Computed values

Crystal	System	Functional	Remark	Bader charge of the reacting Hf atom at the transition state [e]	Bader charge of the reacting O atom at the transition state [e]	Bader charge of the reacting Al atom at the transition state [e]	Bader charge of the reacting C atom at the transition state [e]
bare monoclinic HfO2(-111)	reaction AlMe2Cl → AlMeCl* + Me* (dissociative adsorption), 1.31 nm² surface cell	r2SCAN+rVV10	other bonds change too; charges from the smooth valence density	2.61	-1.43	2.38	-0.55